Q: What does r²SCAN shifted to the HSE06 gap give for defect chalcopyrite cadmium thioaluminate (I-4)?
A: The refractive index for 589 nm light polarised normal to the c axis is 2.25 and the refractive index along the c axis at 589 nm is 2.23.